Simulation summary

Sr-substituted polar orthorhombic Hf₀.₅Zr₀.₅O₂ with Sr on 3.12% of cation sites and 1.56% of the O sites vacant to compensate it (epitaxially strained to the (111) plane of the polar phase at -1% biaxial strain, in its own lowest-energy orientation, single Zr₁₆Hf₁₅SrO₆₃ SQS) was studied in r²SCAN+rVV10, where its ECN of Sr equals 6.3, its d_mean(Sr), bond length equals 2.433 Å, its ECN of Hf equals 6.7, its d_mean(Hf), bond length equals 2.122 Å, its ECN of Zr equals 6.7 and its d_mean(Zr), bond length equals 2.137 Å.
Sr-substituted polar orthorhombic ZrO₂ with Sr on 6.25% of cation sites and 3.12% of the O sites vacant to compensate it (epitaxially strained to the (111) plane of the polar phase at -2% biaxial strain, in its own lowest-energy orientation, single Zr₃₀Sr₂O₆₂ SQS) was studied in r²SCAN+rVV10, where its ECN of Sr equals 6.6, its d_mean(Sr), bond length equals 2.453 Å, its ECN of Zr equals 6.5, its d_mean(Zr), bond length equals 2.126 Å, its ECN of O equals 3.3 and its d_mean(O), bond length equals 2.129 Å.